r²SCAN gives monoclinic YInN2 [P21/m] (+3% isotropic strain within the (010) plane) a mean in-plane stress, positive in tension of 8.172 GPa.

GGA-PBE gives triclinic Na4TeO5 [P-1] ((100) biaxial strain, ε_∥ = -3.6%, ε_⊥ = 0) a mean in-plane stress, positive in tension of -6.146 GPa.

rigid-ion Morse (force field) gives tetragonal GeSiO4 [I-4] (+2.4% isotropic strain within the (110) plane) (remark: doubtful) a mean in-plane stress, positive in tension of 2.420 GPa.

GGA-PBEsol predicts that NbRuCuAl [Pmmm] (+1.6% biaxial strain in the (001) plane) (remark: doubtful) has a mean in-plane stress, positive in tension of 6.355 GPa.

GGA-PBEsol gives AuSn2Sb2 [Aea2] (-1% biaxial strain in the (001) plane) a mean in-plane stress, positive in tension of -0.680 GPa.

GGA-PBEsol gives ScInGaAlO6 [R3] (+3% biaxial strain in the (0001) plane, other dimensions held) a mean in-plane stress, positive in tension of 13.31 GPa.

LDA predicts that rhombohedral GeSi7 [R3m] ((0001) biaxial strain, ε_∥ = -4.5%, ε_⊥ = 0) has a mean in-plane stress, positive in tension of -12.65 GPa.

GGA-PBEsol gives MoSb2 [Pnnm] (+1.6% biaxial strain in the (001) plane) a mean in-plane stress, positive in tension of 0.102 GPa.

GGA-PBEsol gives monoclinic GeSi5N8 [Pm] (+2.4% isotropic strain within the (010) plane) a mean in-plane stress, positive in tension of 11.86 GPa.

AM05 predicts that hcp Cd [P63/mmc] (-4.5% biaxial strain in the (0001) plane) has a mean in-plane stress, positive in tension of -11.42 GPa.

LDA predicts that B2 CoGa (-4.5% isotropic strain within the (001) plane) (remark: doubtful) has a mean in-plane stress, positive in tension of -6.128 GPa.

GGA-PBEsol gives orthorhombic In2Ga3AlSb6 [Pmm2] (-2.4% isotropic strain within the (100) plane) a mean in-plane stress, positive in tension of -2.175 GPa.

GGA-PBEsol predicts that monoclinic Nb2O2F3 [C2/c] (+3% isotropic strain within the (001) plane) has a mean in-plane stress, positive in tension of 5.388 GPa.

GGA-PBE gives tetragonal strontium hafnate [I4/mcm] (+3% isotropic strain within the (001) plane) a mean in-plane stress, positive in tension of 8.097 GPa.

GGA-PBEsol gives tetragonal Ti2Ru4IrAl3 [P4mm] ((001) biaxial strain, ε_∥ = -2.4%, ε_⊥ = 0) a mean in-plane stress, positive in tension of -14.79 GPa.

GGA-PBEsol predicts that orthorhombic PdAuSn8 [C222] ((001) biaxial strain, ε_∥ = +2%, ε_⊥ = 0) has a mean in-plane stress, positive in tension of 2.576 GPa.

GGA-PBEsol predicts that tetragonal Cs2AgSbI6 (cesium silver antimony iodide) [P4/mmm] (+3.6% isotropic strain within the (100) plane) has a mean in-plane stress, positive in tension of 1.082 GPa.

GGA-PBEsol gives tetragonal AuAg9In2 [P4/mmm] (-2.4% isotropic strain within the (100) plane) a mean in-plane stress, positive in tension of -3.149 GPa.

WC gives monoclinic TiSiO4 (titanium orthosilicate) [C2] (+1% isotropic strain within the (001) plane) a mean in-plane stress, positive in tension of 1.490 GPa.

GGA-PBEsol gives kesterite-type CZTSe (-0.75% isotropic strain within the (001) plane) (remark: doubtful) a mean in-plane stress, positive in tension of -0.543 GPa.

GGA-PBE predicts that tetragonal BaPb2Sn3O9 [P4/mmm] (+3% isotropic strain within the (001) plane) has a mean in-plane stress, positive in tension of 7.298 GPa.

GGA-PBEsol predicts that orthorhombic Nb2O5 (niobium pentoxide) [Pmm2] (+1.6% isotropic strain within the (010) plane) has a mean in-plane stress, positive in tension of 7.322 GPa.

GGA-PBE predicts that rhombohedral In3ScO6 [R3] (-3% isotropic strain within the (0001) plane) has a mean in-plane stress, positive in tension of -9.462 GPa.

r²SCAN predicts that Pt3GeSi [Cmcm] (-3% biaxial strain in the (001) plane) has a mean in-plane stress, positive in tension of -6.137 GPa.